Q: What does r²SCAN+rVV10 give for the reaction C4H10O3P* + H2O → BuPO3H2 + OH* at a full inhibitor layer of butylphosphonic acid (bound by BuPO3H2 → PC4H10O3* + ½ H2; 4.8 per nm²) on clean Pt(111) (1.67 nm² periodic slab model)?
A: The q_B(reacting Pt, TS) from Bader charge analysis is 0.04 e, the q_B(reacting C, TS) from Bader charge analysis is -0.20 e, the q_B(reacting O, TS) from Bader charge analysis is -1.02 e and the q_B(reacting H, TS) from Bader charge analysis is 0.30 e.